First-principles data

PrMg (110) [Pm-3m] on top of GdGaO3 (001) [Pnma] by r²SCAN+rVV10 -> shortest distance across 2.03 Å, interface dipole -0.26 eV
RuSi (110) [P213]/Si (110) [Fd-3m] interface by r²SCAN+rVV10 with HSE06 band edges -> valence offset (film less substrate) 0.33 eV, conduction offset (film less substrate) -0.09 eV
Fm-3m NiSi2(111) on I4/mcm AgAuF4(112) by r²SCAN+rVV10 (remark: this method failed a lab check: work of separation) -> work of separation 3.13 J/m²
largely disordered HfSr on amorphous Al2O3 with 2 O/nm² between them by r²SCAN with HSE06 band edges (remark: a learned potential made the glass; doubtful) -> hole barrier 5.114 eV
I4/mmm Ba2HfS4(001) on Fm-3m PbS(100) by r²SCAN+rVV10 with HSE06 band edges -> valence offset (film less substrate) -0.40 eV
MoO3 (100) [Pnma] with a Fe3Al2Si4 (001) [Cmcm] overlayer by r²SCAN+rVV10 with HSE06 band edges (remark: this method failed a lab check: a barrier's change between two metals on one substrate) -> electron barrier 0.29 eV, hole barrier 2.91 eV
Fd-3m Si(100) on I41/a BaWO4(001) by r²SCAN+rVV10 -> work of separation 0.93 J/m², shortest distance across 1.77 Å, interface dipole 1.47 eV
NbP (103) [I41md] on top of CdCl2 (0001) [R-3m] by r²SCAN+rVV10 (remark: this method failed a lab check: work of separation) -> work of separation 0.25 J/m²
Pnma MoO3(100) on P2/c Lu2WO6(100) by r²SCAN+rVV10 -> work of separation 0.62 J/m², shortest distance across 2.29 Å, interface dipole 0.01 eV
TiZrO4 deposited on Ge by dielectric-dependent PBE0 (remark: a learned potential made the glass; this method failed its lab check) -> calculated insulator gap 5.036 eV
Cr (110) [Im-3m] on top of TiS2 (0001) [P-3m1] by r²SCAN+rVV10 (remark: this method failed a lab check: work of separation) -> work of separation 2.38 J/m²
Ga_Ge substitutional impurity at the PtGe2(100)∥Ge(001) interface, areal density 0.78 × 10¹⁴ cm⁻² by DFT-r2SCAN (remark: the contact is strongly strained; an idealized interface; this method failed its lab check) -> segregation energy (from the interior of Ge) -0.49 eV, segregation energy (from the interior of PtGe2) -0.16 eV
PtAs2 (110) [Pa-3] on top of RbGeI3 (110) [Pm-3m] by r²SCAN+rVV10 -> work of separation 0.66 J/m², shortest distance across 2.55 Å, interface dipole -0.79 eV
amorphous SiO2/predominantly crystalline HfO2 with an oxide layer of 75% silver and 25% magnesium by r²SCAN with HSE06's opening (remark: a learned potential made the glass) -> calculated slab gap 3.374 eV
NaTaO3/KNbO3 on a (001) KTaO3 substrate by a dielectric-dependent hybrid with spin–orbit coupling -> hole barrier from the first layer into the second -0.172 eV, calculated first layer's gap 4.064 eV, calculated second layer's gap 2.902 eV
SrCaSi (001) [Pnma] on top of SrCO3 (100) [Pnma] by r²SCAN+rVV10 -> work of separation 1.16 J/m², shortest distance across 2.35 Å, interface dipole 0.22 eV